First-principles data

compound	space group	functional	theoretical energy band gap [eV]
RbPaAt6	C2/m	r2SCAN+rVV10	1.1
Co2P2O7	P-1	GW (G₀W₀@r2SCAN)	4.8